Computed values

Q: What does r²SCAN give for the Ti_Al-N_i pair in CuAl₂ (space group #140) (θ phase, supercell of 96 sites, pair separation 4.54 Å, no common host neighbour, N coordinated by 4 Al)?
A: The minimum N-Al distance is 1.89 Å.